Simulation summary

monoclinic Ag3Ni2F7 (silver nickel fluoride) in #8, start: HSE06
functional: spin-polarised G₀W₀@HSE06 (with PBE+U's spin-orbit coupling added)
HSE06+G0W0 band gap with spin-orbit coupling: 4.56 eV
conduction band edge spin splitting (HSE06+G0W0 with SOC): 0.00 eV
E(lowest empty d) − E_CBM (G₀W₀/HSE06 + SOC): 2.51 eV

monoclinic CdFeF4 (cadmium iron fluoride) in #15, start: HSE06
functional: spin-polarised G₀W₀@HSE06 (with PBE+U's spin-orbit coupling added)
HSE06+G0W0 band gap with spin-orbit coupling: 3.83 eV
conduction band edge spin splitting (HSE06+G0W0 with SOC): 0.21 eV
E(lowest empty d) − E_CBM (G₀W₀/HSE06 + SOC): 2.61 eV

orthorhombic ZnFeO2 (zinc iron oxide) in #43, start: HSE06
functional: spin-polarised G₀W₀@HSE06 (with PBE+U's spin-orbit coupling added)
HSE06+G0W0 band gap with spin-orbit coupling: 1.27 eV
conduction band edge spin splitting (HSE06+G0W0 with SOC): 0.00 eV
E(lowest empty d) − E_CBM (G₀W₀/HSE06 + SOC): 2.99 eV

monoclinic B2MnO4 in #15, start: HSE06
functional: spin-polarised G₀W₀@HSE06 (with PBEsol+U's spin-orbit coupling added)
HSE06+G0W0 band gap with spin-orbit coupling: 7.87 eV
conduction band edge spin splitting (HSE06+G0W0 with SOC): 0.00 eV
E(lowest empty d) − E_CBM (G₀W₀/HSE06 + SOC): 0.37 eV